compound & functional & electron barrier from the first layer into the second [eV] & hole barrier from the first layer into the second [eV] & theoretical first layer's gap [eV] & theoretical second layer's gap [eV] \\
\hline
Ga0.875Al0.125As/GaP0.4375As0.5625 grown on GaAs(001) & HSE06 + spin-orbit coupling & 0.183 & 0.0495 & 1.44 & 1.67 \\